First-principles data

According to r2SCAN, an ultrathin sheet of In6Se5S (-1% uniaxial strain along a shortest lattice vector) (remark: doubtful) has a hole mass (harmonic mean over directions) of 4.474 m_e.
At the PET-OMat-S (machine-learned potential) level, tungsten(IV) oxide (WO2) (Pa-3) shows a longitudinal speed of sound in a polycrystal of 5.846 km/s, a transverse speed of sound in a polycrystal of 2.610 km/s and an elastic Debye temperature of 389.1 K.
According to PBEsol, ruthenium cobalt nickel silicide (RuCo2Ni3Si3) (Amm2) has a density of states within about 0.2 eV of the Fermi level of 0.724 states/eV per atom.
At the PBEsol level, Ti2NBr (P-6m2) (+2% biaxial strain in the (0001) plane, other dimensions held) shows a mean distance to the nearest neighbour of 2.319 Å, a shortest distance from Br to its first shell of neighbours of 2.674 Å and a longest distance from Br to its first shell of neighbours of 2.674 Å.
At the LDA level, an ultrathin sheet of Al5InTe3Se3 (+1% biaxial strain in its plane) (remark: doubtful) shows an electron affinity of 3.8 eV.
At the RPBE level, ordered Ta0.6Nb0.4C (R-3m) (remark: doubtful: it includes the strain energy of another functional's geometry) shows a formation energy of -0.6 eV per atom.
According to PBEsol, palladium cobalt nickel oxide (Pd2CoNiO4) (P2/m) has a shortest distance from Pd to its first shell of neighbours of 1.975 Å and a longest distance from Pd to its first shell of neighbours of 1.981 Å.
According to r2SCAN, calcium iron molybdenum arsenide (Ca2FeMoAs4) (P-4m2) (at 6 GPa) has a magnetic moment of 0.3 μB per atom.
At the PBE level, ordered MgS0.5Se0.5 (P3m1) (remark: without LO-TO splitting) shows a highest zone-center phonon of 323 cm⁻¹.
At the SCAN level, CuIn intermetallic (Pm-3m) (on the lattice of AgIn) shows a calculated band gap of 0.0 eV.
According to PBE, PbCdSTe (Pmmn) (remark: doubtful: the gap is so narrow that the bands may be crossed or inverted) has a calculated band gap of 0.1 eV.
According to PET-OMAD-S (machine-learned potential), potassium niobium oxide (K3NbO8) (I-42m) (-2% biaxial strain in the (110) plane) has an energy relative to the unstrained cell of 2.090 meV/atom and a mean in-plane stress, positive in tension of -1.148 GPa.